Computed values

Calculations on Se10I2 in C2 with r²SCAN+rVV10 yield a density ρ of 4.94 g cm⁻³, an E_hull (compound itself excluded from the hull) of 17 meV/atom and a cohesion energy of 2.48 eV per atom.
Calculations on orthorhombic LiLaS2 in Cmmm, no. 65 with DFT-HSE06 yield a theoretical direct gap Eg^dir of 1.78 eV and a density ρ of 3.65 g cm⁻³.
Calculations on triclinic FeNbF6 in P-1, no. 2 with r²SCAN+U fit to orders, Monte Carlo yield a TC (energy-mapping method) of 52 K.
Calculations on hexagonal CeRh3B2 in P6/mmm, no. 191 with DFT-r2SCAN yield a ΔHf of -0.76 eV per atom.
With DFT-HSE06, we obtain for triclinic In2ThF6 in P1, no. 1 a theoretical bandgap of 3.20 eV.
With DFT-r2SCAN, we obtain for tetragonal LaCu2Ge2 in I4/mmm, no. 139 a cell volume per atom of 18.1 Å³/atom.
With DFT-r2SCAN, we obtain for Zr2NbC in P63/mmc a theoretical bandgap of 0.00 eV.
With PBE+U, we obtain for rhombohedral Ca2Ni3F12 in R-3, no. 148 (remark: the magnetic order is undecided) a max. atomic moment of 1.76 Bohr magnetons, a saturation magnetization of 0.20 T and an energy advantage of parallel spin alignment over the best alternative arrangement of 0.0 meV per magnetic atom.